Formula	Space group	Method	Result
cubic perovskite strontium titanate	-	r2SCAN	electron DOS mass m_de 2.3 m_0; N_C (300 K) 8.9e+19 cm⁻³; energy separation to the next conduction band 0.00 eV; m_h 1.8 m_0; valence band DOS mass 5.2 m_0; effective DOS N_v (T = 300 K) 3e+20 cm⁻³
Ra2DyCu2CoO7	Pmmm	r²SCAN+U	electron effective mass m_e* along the b direction 0.28 m_0; conduction-band effective mass along a 1.6 m_0; electron effective mass along c 6.9 m_0
Mn12O5F19	P1	r²SCAN+U	E_form -2.67 eV/atom
ZrCu6Ga6	Immm	r2SCAN	cell volume per atom 13.9 Å3/atom